{"formula": "half-Heusler YAuSn(110) slab", "case": "film thickness 7.0 Å", "xc": "r2SCAN meta-GGA", "average distance from each atom to its closest neighbor [Å]": 2.860, "film thickness t from the outermost nuclear positions [Å]": 5.138, "shortest nearest-neighbor distance [Å]": 2.807}
{"formula": "HfSnS2Se2", "sg": "Pm, monoclinic", "case": "sheet, 2 layers thick", "xc": "PBE+D3(BJ)", "average distance from each atom to its closest neighbor [Å]": 2.582, "thickness d from the bottommost to the topmost atom [Å]": 9.122, "mean interlayer distance [Å]": 6.024}
{"formula": "2H-ZnSe(10-10) slab", "case": "film thickness 10.5 Å", "xc": "r2SCAN meta-GGA", "average distance from each atom to its closest neighbor [Å]": 2.398, "film thickness t from the outermost nuclear positions [Å]": 8.481, "shortest nearest-neighbor distance [Å]": 2.328}
{"formula": "TaN", "sg": "P-62m", "case": "(10-10) surface, 10.5 Å film", "xc": "DFT (PBEsol)", "average distance from each atom to its closest neighbor [Å]": 2.016, "film thickness t from the outermost nuclear positions [Å]": 8.942, "shortest nearest-neighbor distance [Å]": 1.918}
{"formula": "rock-salt InN(110) slab", "case": "film thickness 8.3 Å", "xc": "DFT (PBE)", "average distance from each atom to its closest neighbor [Å]": 2.284, "film thickness t from the outermost nuclear positions [Å]": 6.592, "shortest nearest-neighbor distance [Å]": 2.225}
{"formula": "Li", "case": "(110) film, about 11 Å thick, with Cd for the outermost Li", "xc": "DFT (PBEsol)", "average distance from each atom to its closest neighbor [Å]": 2.847, "thickness d from the bottommost to the topmost atom [Å]": 8.546, "substituent–host nearest-neighbor distance in the film [Å]": 2.784}
{"formula": "Ge2SiC(11-20) slab", "sg": "P3m1, trigonal", "case": "film thickness 3.5 Å", "xc": "DFT (PBEsol)", "average distance from each atom to its closest neighbor [Å]": 2.019, "film thickness t from the outermost nuclear positions [Å]": 2.884, "shortest nearest-neighbor distance [Å]": 1.762}
{"formula": "ZnGe2SiTe2", "sg": "R3m", "case": "sheet, 2 layers", "xc": "PBE+D3(BJ)", "average distance from each atom to its closest neighbor [Å]": 2.501, "thickness d from the bottommost to the topmost atom [Å]": 18.92, "mean interlayer distance [Å]": 10.96}
{"formula": "3R-TaS2", "case": "sheet, 1 ML", "xc": "PBE+D3(BJ)", "average distance from each atom to its closest neighbor [Å]": 2.474, "thickness d from the bottommost to the topmost atom [Å]": 3.140, "lattice parameter a [Å]": 3.311}
{"formula": "monoclinic LaTaO4(001) slab", "sg": "P21/c, monoclinic", "case": "film thickness 3.8 Å", "xc": "DFT (PBEsol)", "average distance from each atom to its closest neighbor [Å]": 1.960, "film thickness t from the outermost nuclear positions [Å]": 3.283, "shortest nearest-neighbor distance [Å]": 1.815}
{"formula": "TiS2", "sg": "P-3m1", "case": "sheet, 3 layers", "xc": "PBE+D3(BJ)", "average distance from each atom to its closest neighbor [Å]": 2.412, "thickness d from the bottommost to the topmost atom [Å]": 14.02, "mean interlayer distance [Å]": 5.574}
{"formula": "SnGe4C(11-20) slab", "sg": "P3m1, trigonal", "case": "film thickness 5.8 Å", "xc": "DFT (PBEsol)", "average distance from each atom to its closest neighbor [Å]": 2.240, "film thickness t from the outermost nuclear positions [Å]": 5.021, "shortest nearest-neighbor distance [Å]": 1.513}